Calculated properties

Crystal, System, Theory, Surface energy [J/m²]
wurtzite ZnO, "(10-10) facet, d_slab = 5.7 Å", MACE-MPA-0+D3(BJ) (machine-learned potential), 1.12